Calculated properties

Crystal, Case, Functional, Remark, Result
an extra Cu atom in amorphous GeO2, "charge +2, Fermi level at mid-gap, mean over cells' lowest sites", DD-PBE0 on r2SCAN geometries, not checked against measurements; a learned potential made the glass, solution energy with a gas-phase Cu atom as reference -3.32 eV
Σ37 (610)[001] symmetric tilt grain boundary in diamond-cubic Si, -, PBEsol, "from thin grains and few k-points, so it can be tenths of an eV off", highest occupied state energy referenced to the bulk valence-band maximum -0.24 eV; lowest unoccupied level relative to the bulk conduction band minimum 0.15 eV